Q: What does GGA-PBEsol give for orthorhombic Cs1 Cu1 Se2 Zn1 (space group No. 67) (remark: without LO-TO splitting)?
A: The highest zone-center phonon frequency is 312 cm⁻¹.

Q: What does PET-OMat-S (machine-learned potential) give for monoclinic Ag10 Mn1 (space group No. 12) (remark: without LO-TO splitting)?
A: The highest zone-center phonon frequency is 158 cm⁻¹.

Task: estimate the HSE12 result for Y2AuPt3 (space group P4mm) (remark: without LO-TO splitting).
Answer: highest zone-center phonon frequency 177 cm⁻¹

Q: What does GGA-PBEsol give for Sn3SiO8 (space group I-42m) (remark: without LO-TO splitting)?
A: The highest zone-center phonon frequency is 818 cm⁻¹.

Task: estimate the rVV10 result for triclinic C8H28F6N2O4V2 (space group No. 2) (at 2 GPa) (remark: without LO-TO splitting).
Answer: highest zone-center phonon frequency 3192 cm⁻¹

Q: What does PET-OMat-S (machine-learned potential) give for rhombohedral Cd5 S1 Se3 Te1 (space group No. 160) (remark: without LO-TO splitting)?
A: The highest zone-center phonon frequency is 198 cm⁻¹.

Q: What does PET-OMat-S (machine-learned potential) give for WCo3Si5 (space group I-4m2) (remark: without LO-TO splitting)?
A: The highest zone-center phonon frequency is 392 cm⁻¹.

Q: What does SevenNet-l3i5 (machine-learned potential) give for TiZnMg2 (space group P4/mmm) (remark: without LO-TO splitting)?
A: The highest zone-center phonon frequency is 287 cm⁻¹.

Q: What does MACE-MPA-0+D3(BJ) (machine-learned potential) give for rhombohedral Au1 Ca2 Cl1 O2 (space group No. 166) (remark: without LO-TO splitting)?
A: The highest zone-center phonon frequency is 496 cm⁻¹.

Task: estimate the PET-OMat-S (machine-learned potential) result for monoclinic Cu1 Sb1 Te2 (space group No. 11) (remark: without LO-TO splitting).
Answer: highest zone-center phonon frequency 168 cm⁻¹

Q: What does PET-OMat-S (machine-learned potential) give for rhombohedral S2 Se1 Sn4 Te1 (space group No. 160) (remark: without LO-TO splitting)?
A: The highest zone-center phonon frequency is 213 cm⁻¹.

Task: estimate the SevenNet-l3i5 (machine-learned potential) result for tetragonal Bi3 Cu4 Rb1 (space group No. 123) (remark: without LO-TO splitting).
Answer: highest zone-center phonon frequency 139 cm⁻¹

Task: estimate the GGA-PBEsol result for monoclinic O3 Sb1 Sr1 (space group No. 12) (remark: without LO-TO splitting).
Answer: highest zone-center phonon frequency 586 cm⁻¹

Task: estimate the r2SCAN+D3(BJ) result for tetragonal C1 Se2 (space group No. 136) (at 3 GPa) (remark: without LO-TO splitting).
Answer: highest zone-center phonon frequency 1304 cm⁻¹

Task: estimate the PET-OMat-S (machine-learned potential) result for Ga2Sb2Te5Se (space group P1) (remark: without LO-TO splitting).
Answer: highest zone-center phonon frequency 230 cm⁻¹

Q: What does r²SCAN give for La5P4S (space group Immm) (remark: without LO-TO splitting)?
A: The highest zone-center phonon frequency is 265 cm⁻¹.